First-principles data

With detailed balance with unit sticking on r2SCAN+rVV10//rev-vdW-DF2, we obtain for CH₃CH₂CH₂CH₃ on Mo(110) (remark: the same calculation in rev-vdW-DF2 missed its lab check on binding energies) a log10(k_des/s⁻¹) at 200 °C of 9.4, a log10(k_des/s⁻¹) at 300 °C of 10.5 and a log10(k_des/s⁻¹) at 400 °C of 11.1.
Calculations on SiCl₄ on Ru(0001) with detailed balance with unit sticking on rev-vdW-DF2 (remark: this method missed its lab check on binding energies) yield a log10(k_des/s⁻¹) at 200 °C of 10.0, a log10(k_des/s⁻¹) at 300 °C of 10.9 and a log10(k_des/s⁻¹) at 400 °C of 11.6.